Crystal, Space group, Theory, net magnetization [Bohr magnetons per atom]
Cs2Cd3ZnF12, R-3m, DFT-r2SCAN, 0.11
tetragonal Cu5HfSc4, P4/mmm, DFT-r2SCAN, 0.03
orthorhombic GaPt3Ni, Cmcm, DFT-r2SCAN, 0.24
monoclinic Pu2NpLi3Se6, C2/m, DFT-r2SCAN, 1.17
Rb7RhO6, Ibam, DFT-r2SCAN, 0.00
tetragonal MgLaCa2, P4mm, DFT-r2SCAN, 0.33
Cr3Fe2Si2, R3m, DFT-r2SCAN, 0.33
rhombohedral AlCo2La, R-3m, DFT-r2SCAN, 0.00
monoclinic Mn2Ba2As2O, C2/m, DFT-r2SCAN, 0.00
monoclinic Ni2FeLa8, C2/m, DFT-r2SCAN, 0.00
haradaite (VSrSi2O7), -, r2SCAN+U, 0.00
orthorhombic cobalt sulphate (CoSO4), Pmn21, r2SCAN+U, 0.00
Ni5Rh6Ir, Cmmm, DFT-r2SCAN, 0.67
rhombohedral SrFeTiP3O12, R3c, r2SCAN+U, 0.00
CaCoNiAs2, I-4m2, DFT-r2SCAN, 0.34
Ba2Cu2FeO6, R-3m, r2SCAN+U, 0.18